DFT results

initially bare amorphous HfO2, with O replaced by 2 F at 2.5 per nm², recoil ejection of HfF from the surface, Hf at z_top − 2.83 Å (z_top = highest atom), HfF kicked as one unit along the outward normal with its shared ligands, bonded to the surface via 3 Hf-O, 3 Hf-F and 1 F-Hf, A = 1.19 nm², T = 0 K, 17.96 eV recoil, single trajectory, fragment = kicked atoms + ligands that went with them − any that came off / r²SCAN molecular dynamics (remark: may be off, as the trajectory didn't conserve energy well; a learned potential made the glass) / peak retarding force on the leaving fragment 8.54 eV/Å / upward displacement of the departing fragment at the peak retarding force 0.75 Å